Calculated properties

Within r2SCAN+rVV10, Ca4GeSi4O14·5H2O (P1, triclinic) is found to have a ΔHf of -2.28 eV/atom.

Within r²SCAN, ordered Mg0.6Cd0.4O (P21/m, monoclinic) (no spin) is found to have a ΔHf of -2.20 eV/atom.

SrMoSiO6 (C2/m) was studied in r²SCAN, where its ΔHf equals -2.70 eV/atom.

Within r2SCAN+rVV10, RuTa2O7 (Pnma) is found to have a ΔHf of -2.52 eV/atom.

Within r2SCAN+rVV10, ZrSbAs (Pnnm) is found to have a ΔHf of -0.79 eV/atom.

Within r²SCAN, B1 Be2 N1 O6 (Pma2, orthorhombic) is found to have a ΔHf of -1.95 eV/atom.

Fe2 O5 Sr1 (Amm2, orthorhombic) was studied in r2SCAN+U, where its ΔHf equals -1.78 eV/atom.

Within r²SCAN, Mg1 Mn2 Pd3 (C2/m, monoclinic) is found to have a ΔHf of -0.58 eV/atom.

Within r2SCAN+rVV10, Co1 Ga2 Pt1 Te6 (R3, rhombohedral) is found to have a ΔHf of -0.23 eV/atom.

Ni2 O5 Y2 (P-1, triclinic) was studied in r2SCAN+U, where its ΔHf equals -2.65 eV/atom.

Co1 O4 Ta1 (P21/c, monoclinic) was studied in r2SCAN+U+rVV10, where its ΔHf equals -2.27 eV/atom.

Within r²SCAN, Cu2 Nb1 (P6/mmm, hexagonal) is found to have a ΔHf of -0.02 eV/atom.

Within r²SCAN, Mo2 N3 V1 (Pmn21, orthorhombic) is found to have a ΔHf of -0.78 eV/atom.

AmCo2 (I41/amd) was studied in r²SCAN, where its ΔHf equals 0.03 eV/atom.

Within r²SCAN, As4 Ba1 Co2 Nb2 (Pmna, orthorhombic) is found to have a ΔHf of -0.64 eV/atom.

Within r2SCAN+rVV10, Cr1 Hf1 N1 Se2 (P321, trigonal) is found to have a ΔHf of -1.34 eV/atom.

Within r2SCAN+rVV10, Bi1 In1 Nb3 (I4mm, tetragonal) is found to have a ΔHf of 0.10 eV/atom.

Cu2 Ge2 Rh1 Si2 Ti2 (P212121, orthorhombic) was studied in r²SCAN, where its ΔHf equals -0.37 eV/atom.

HfNi4As4 (P21/m) was studied in r2SCAN+rVV10, where its ΔHf equals -0.50 eV/atom.

Ba3 N4 Sn3 (C2/m, monoclinic) was studied in r²SCAN, where its ΔHf equals -0.47 eV/atom.

Within r²SCAN, Fe7 Os2 Y3 (R-3m, rhombohedral) is found to have a ΔHf of -0.02 eV/atom.

Within r²SCAN, Rh1 Si2 Y2 (C2/m, monoclinic) is found to have a ΔHf of -1.03 eV/atom.

Within r2SCAN+rVV10, AgBiTeSe (Pnma) is found to have a ΔHf of -0.20 eV/atom.

Within r2SCAN+rVV10, C1 O4 Ti1 (P21/c, monoclinic) is found to have a ΔHf of -2.35 eV/atom.

Gd1 Ir1 O3 (P21/c, monoclinic) was studied in r²SCAN, where its ΔHf equals -2.23 eV/atom.

Within r²SCAN, Ge5 Pt5 Ta4 (Cc, monoclinic) is found to have a ΔHf of -0.53 eV/atom.

Mn3 Se5 Si1 (C222, orthorhombic) was studied in r2SCAN+rVV10, where its ΔHf equals -0.76 eV/atom.

Mg1 O5 P1 Sb1 (P-1, triclinic) was studied in r2SCAN+U+rVV10, where its ΔHf equals -2.44 eV/atom.

Within r2SCAN+U+rVV10, Bi2 Ni1 O5 (Pna21, orthorhombic) is found to have a ΔHf of -1.15 eV/atom.

Within r²SCAN, As4 Ba3 Mo2 (Cmmm, orthorhombic) is found to have a ΔHf of -0.91 eV/atom.

Within r²SCAN, Rh4 Sb1 Te3 (P1, triclinic) is found to have a ΔHf of -0.41 eV/atom.

Within r2SCAN+rVV10, Hf1 Sb1 Se6 Ti1 (P-1, triclinic) is found to have a ΔHf of -0.97 eV/atom.